According to r2SCAN+rVV10, an O atom (bonded to N, and to Si of the surface) of intact adsorbed N2O on bare β-Si3N4(0001) (coverage 0.67 per nm²) (remark: the surface is metastable, as it has a lower form) has a bond length O-N of 1.38 Å, a bond length O-Si (to the surface) of 1.69 Å and a height above the adsorbate-free surface's top heavy atom of 1.2 Å.